I4_1md NbP(101) on top of F-43m InP(110) / r2SCAN+rVV10 / shortest interatomic distance across the interface: 2.50 Å / interface dipole Δ: 0.02 eV